| compound | space group | system | method | remark | effective mass of electrons [mₑ] |
|---|---|---|---|---|---|
| Ba2ZrPbO6 | I4/m | - | r2SCAN | - | 0.37 |
| hexagonal boron nitride | - | uniaxial [1-100] strain of -0.75% | GFN1-xTB (tight binding) | - | 0.71 |
| WMo3Se8 | Pmm2 | +0.75% biaxial strain in the (010) plane | rev-vdW-DF2 | doubtful | 0.92 |
| scandium indium aluminum nitride (Sc<sub>2</sub>InAl<sub>2</sub>N<sub>5</sub>) | C2/m, monoclinic | under biaxial strain of -1% in the (010) plane | PBEsol | - | 0.55 |
| Ge2SbScTe5 | P3m1 | - | PBE | - | 0.25 |
| WMo4S10 | Cm | +3% biaxial strain in the (100) plane, other dimensions held | GFN1-xTB (tight binding) | doubtful | 0.76 |
| potassium lithium oxide (KLiO) | I4/mmm, tetragonal | - | PBE | - | 0.50 |
| HZO | R-3m, rhombohedral | - | LAK | - | 1.06 |
| tetragonal perovskite RbTaO3 | P4mm | - | PBEsol | - | 0.42 |
| proustite silver thioarsenite | - | uniaxial [0001] strain of +3% | PBEsol | - | 0.46 |
| Mg6ZnO7 | R-3m | +2.4% biaxial strain in the (0001) plane | PBE | - | 0.39 |
| PbO | Pmn21 | on the lattice of SnO | LDA | - | 0.24 |
| Na<sub>2</sub>H<sub>3</sub>CO<sub>4</sub>F | P2<sub>1</sub>/m, monoclinic | under biaxial strain of +1% in the (010) plane | r2SCAN | - | 0.58 |
| Cd<sub>2</sub>Zn<sub>3</sub>Se<sub>2</sub>Te<sub>3</sub> | Cm, monoclinic | - | revPBE | - | 0.08 |
| TiSi<sub>3</sub>O<sub>8</sub> | P3m1, trigonal | under biaxial strain of +3% in the (10-10) plane | LDA | doubtful | 5.07 |
| Ga2Al3Sb5 | Imm2 | -2.25% biaxial strain in the (100) plane, other dimensions held | PBEsol | doubtful | 0.16 |
| BaTeF<sub>6</sub> | Fdd2, orthorhombic | uniaxial [010] strain of +1% | r2SCAN | - | 3.83 |
| GeSi<sub>7</sub> | I-42m, tetragonal | - | PBE | - | 0.33 |
| orthorhombic calcium hydride | - | - | GLLB-SC | - | 0.73 |
| SnGe5N8 | R-3m | - | r2SCAN | - | 0.19 |
| NaCl-type rubidium bromide | - | - | LDA | - | 0.33 |
| cadmium lead telluride (CdPbTe<sub>2</sub>) | P3m1, trigonal | - | optB88-vdW | - | 0.16 |
| potassium wolframate | C2/m, monoclinic | under biaxial strain of +1.6% in the (001) plane | PBEsol | - | 0.59 |
| Li4SrN2 | I41/amd | -1.5% biaxial strain in the (001) plane, other dimensions held | PBEsol | - | 0.28 |
| BaSrZrPbO6 | F-43m | - | r2SCAN | - | 0.38 |
| Li4GeSiTe6 | Cm | - | PBE | - | 0.51 |
| yttrium gallium nitride (Y<sub>2</sub>GaN<sub>3</sub>) | I4/mmm, tetragonal | - | PBE | - | 0.27 |
| Cu3TeS3Cl | R3m | +1% biaxial strain in the (11-20) plane, other dimensions held | PW91 | - | 0.37 |
| lead titanium oxide (Pb<sub>3</sub>Ti<sub>2</sub>O<sub>7</sub>) | I4/mmm, tetragonal | fixed Pb<sub>3</sub>Zr<sub>2</sub>O<sub>7</sub> cell | LAK | - | 0.95 |
| Sr2ZnS3 | Pnma | +2.4% biaxial strain in the (001) plane, other dimensions held | PBE | - | 0.29 |
| Li<sub>2</sub>PbGeS<sub>4</sub> | I-4, tetragonal | fixed Li<sub>2</sub>PbGeSe<sub>4</sub> cell | PBE+D3(BJ) | - | 1.15 |
| Pb<sub>2</sub>SbTaO<sub>6</sub> | Pmm2, orthorhombic | at a pressure of 1.5 GPa | PBE | - | 0.53 |